DFT results

[HSE06] wurtzite GaN in P63mc, Mn on Ga's site next to S on N's site, charge 0, spin 5/2, about Cs symmetry, nucleus: Ga with 4 N at 1.91 to 1.96 Å, 3.02 Å from the atom with the most spin, mean of 2 alike: CQ(⁶⁹Ga) = -8.56 MHz, asymmetry parameter η = 0.35, N↑ − N↓ in the atom's Voronoi cell = 0.010 electrons, local s-channel spin population (PAW-sphere projection) = 0.002 electrons, local p-channel spin population (PAW-sphere projection) = 0.003 electrons, Nd↑ − Nd↓ in the atom's PAW sphere = 0.003 electrons